Q: What does DFT-PBEsol give for Pb$_2$RbCsI$_6$ (P4/mmm)?
A: The calculated minimum direct energy gap is 1.200 eV.